Computed values

At the rVV10 level, ordered Sn0.75Ge0.25S0.5Se1.5 (P3m1) (+2.4% uniaxial strain along [1-100]) shows a calculated band gap of 0.0 eV.
According to GGA-PBEsol, Ba2CrO4 (I4/mmm) has a lattice constant a of 3.889 Å, a lattice constant c of 13.17 Å, a density of 6.512 g/cm³ and a mean distance to the nearest neighbour of 2.160 Å.
According to HSE06, KBa2BiO (P4/mmm) (on the lattice of KBa2SbO) has a calculated band gap of 0.7 eV.
At the r2SCAN+rVV10 level, Mg5HgSe4Te2 (P3m1) shows a mean electron effective mass of 0.17 electron masses.
At the HSEsol level, SnZrBr6 (R-3) shows a mean electron effective mass of 0.51 electron masses.
At the r²SCAN level, InGa2P3 (C2/m) shows a volume of 22 Å³ per atom.
According to GGA-PBEsol, LaIrGe (P4/nmm) has a formation energy of -0.8 eV per atom.
At the AM05 level, LaCoAl5 (P4/mmm) (at 3 GPa) shows a calculated band gap of 0.0 eV.